DFT results

According to PBEsol, SrCaTi2O6 [I-42m] (external pressure of 2 GPa) has a volume per atom of 11 Å³ per atom. At the PBEsol level, Heusler MnFe2Al [Fm-3m] (+0.8% axial strain in the [110] direction) (remark: not the ground state) shows a volume per atom of 11 Å³ per atom.